Crystal & Symmetry & Case & Functional & Remark & Interstitial hydrogen binding energy [eV] & Relaxation volume Ω$_{rel}$ of an interstitial hydrogen atom [Å³] & Difference in total cell magnetic moment (with minus without one interstitial H atom) [Bohr magnetons] \\
\hline
B2 NiAl & Pm$\bar{3}$m, cubic & H interstitial defect (H$_{\mathrm{i}}$) & r2SCAN & - & -0.80 & 3.3 & 0.00 \\
Ir$_{4}$SnB$_{4}$ (iridium tin boride) & P4$_{2}$/n, tetragonal & H interstitial defect (H$_{\mathrm{i}}$) & r2SCAN & - & -0.33 & 3.2 & 0.00 \\
intermetallic Ca$_{6}$IrPt$_{2}$ & P$\bar{6}$2m, hexagonal & H interstitial defect (H$_{\mathrm{i}}$) & r2SCAN & - & 0.70 & 3.3 & 0.00 \\
intermetallic NiCuAl$_{2}$ & P4/mmm, tetragonal & H interstitial defect (H$_{\mathrm{i}}$) & r2SCAN & - & -0.92 & 3.3 & 0.00 \\
intermetallic Nd$_{3}$Lu$_{4}$Mg$_{13}$ & P4mm, tetragonal & H interstitial defect (H$_{\mathrm{i}}$) & r2SCAN & 4f moments left out & 1.25 & 2.1 & 0.98 \\
intermetallic CaLaPd$_{6}$ & P4/mmm, tetragonal & H interstitial defect (H$_{\mathrm{i}}$) & BEEF-vdW & - & 0.20 & 3.5 & 0.00 \\
intermetallic TcCoAl$_{4}$ & F222, orthorhombic & H interstitial defect (H$_{\mathrm{i}}$) & r2SCAN & - & -0.93 & 3.7 & 1 \\
HfNi$_{6}$Sb (hafnium nickel antimonide) & Fm$\bar{3}$m, cubic & H interstitial defect (H$_{\mathrm{i}}$) & r2SCAN & - & -0.04 & 2.1 & 0.00 \\
alpha-ThSi$_{2}$ & - & H interstitial defect (H$_{\mathrm{i}}$) & r2SCAN & - & -0.42 & 0.2 & 0.00 \\
intermetallic SmPdCu$_{4}$ & R3m, rhombohedral & H interstitial defect (H$_{\mathrm{i}}$) & r2SCAN & 4f moments left out & 0.10 & 2.5 & 0.00 \\
intermetallic LaCuAl$_{3}$ & I4mm, tetragonal & H interstitial defect (H$_{\mathrm{i}}$) & r2SCAN & - & -0.11 & 1.8 & 0.00 \\
Rh$_{3}$Ga$_{2}$Ge$_{5}$ (rhodium gallium germanide) & I4/mmm, tetragonal & H interstitial defect (H$_{\mathrm{i}}$) & r2SCAN & - & -0.89 & 3.2 & 0.00 \\
intermetallic ScZrNi & Fmmm, orthorhombic & H interstitial defect (H$_{\mathrm{i}}$) & r2SCAN & - & 0.87 & 5.2 & 0.00 \\
MoAlSi (molybdenum aluminum silicide) & P3$_{2}$12, trigonal & H interstitial defect (H$_{\mathrm{i}}$) & r2SCAN & - & -0.26 & 2.5 & 0.00 \\
Re$_{5}$Al$_{4}$Si$_{6}$ (rhenium aluminum silicide) & I4, tetragonal & H interstitial defect (H$_{\mathrm{i}}$) & r2SCAN & - & -1.70 & 4.5 & 0.00 \\
Pr2Pt & Pnma & interstitial H & r2SCAN & 4f moments left out & 0.57 & 6.0 & 0.00 \\